## the reaction Rh(EtCp)(chd)* + O* → Rh(cyclo[CH2CHCHCHCHCH])(EtCp)* + OH* on Rh(100), chd: 1,3-cyclohexadiene
harmonic transition-state theory on RPBE//rev-vdW-DF2 results
200 °C forward rate constant per site at unit coverages, log10(k/s⁻¹): 1.5
300 °C forward rate constant per site at unit coverages, log10(k/s⁻¹): 3.6
400 °C forward rate constant per site at unit coverages, log10(k/s⁻¹): 5.0

## a-In–Ga–Zn–O with cation ratio In:Ga:Zn = 3:1:1, O atom (bonded to 2 In and 1 Ga; 3.39 Å from the defect) at interstitial H (charge +1; as a hydroxyl; nearest metals In at 2.6 Å, Ga at 2.7 Å, In at 2.7 Å, In at 2.9 Å and In at 3.0 Å)
HSE06 on r2SCAN geometries results
remark: such values missed their lab check; a learned potential made the glass
¹⁷O QCC (C_Q): 2.41 MHz

## NbOI₂-type HfOF₂ monolayer, undistorted form, lattice and atoms fully relaxed
r2SCAN+rVV10 results
remark: not checked against measurements; it has no polar well
E − E_polar: 0.0 meV per 8-atom cell

## C₂H₂(a) → 2 CH(a) over Ir(100)
optB88-vdW//rev-vdW-DF2 results
remark: not checked against measurements
reaction energy E_rxn, non-interacting separate adsorbates: -0.34 eV